crystal & space group & case & functional & remark & E$_{vac}$ − E$_{VBM}$ [eV] \\
\hline
La3CuO6 & - & (110) film, about 10 Å thick (on the ordered crystal's own axes), with S for the outermost O & HSE06 & - & 6.3 \\
SbAsO3 & - & neutral As-on-Sb antisite in a sheet, 30-atom cell & HISS & doubtful & 7.1 \\
Ba$_2$AuCuAs$_2$ (11$\bar{2}$0) & P$\bar{6}$m2, hexagonal & d$_{slab}$ = 8.8 Å & r2SCAN+D3(BJ)-ATM+SOC & - & 3.3 \\
K$_2$PtAs$_2$ (100) & Cmcm, orthorhombic & d$_{slab}$ = 6.3 Å & HSE06 & - & 1.9 \\